{"formula": "shandite-type Pd3Tl2S2", "xc": "r²SCAN", "enthalpy of formation [eV per atom]": -0.4}
{"formula": "Zr3TiFe8", "sg": "R3m", "case": "(01-18) surface", "xc": "r²SCAN", "γ_surf [J m-2]": 2.5}
{"formula": "RbLiCl2", "sg": "Cmcm", "xc": "r²SCAN+rVV10", "bulk modulus [GPa]": 22}
{"formula": "BaMg2F6", "sg": "#123", "xc": "r²SCAN", "enthalpy of formation [eV per atom]": -3.9}